LiBeIrCu in F-43m, neutral beryllium antisite on the iridium site, supercell of 32 atoms / r2SCAN meta-GGA / mean outward shift of the defect site's first shell of neighbours: 0.020 Å / largest shift of a host atom: 0.095 Å
C49 titanium disilicide, (1 0 0) face, film thickness 5.3 Å / r2SCAN meta-GGA / density of states within about 0.2 eV of the Fermi level: 0.843 states/eV per atom
Mo4Se3Te5 in Pm, molybdenum-site indium (site 4 of 4), x_In = 25% / PBE+D3(BJ) / density of states within about 0.4 eV of the Fermi level: 0.493 states/eV per atom
SnPS3 in R-3, sheet, 1 layer / DFT-LDA / ionization potential: 5.8 eV